Computed values

With HISS, we obtain for N_i near the SiO₂/Si₃N₄ interface (1.1 Å past interface 2 into the amorphous SiO₂, for q = +1 bound to 1 N + 1 Si, for q = -3 bound to 3 Si) (remark: one site in one model; a metastable level in HSE06; its depth differs with its charge; the same calculation in HSE06 missed its lab check) a transition level above valence band of amorphous Si3N4 (+1/0) of 1.14 eV.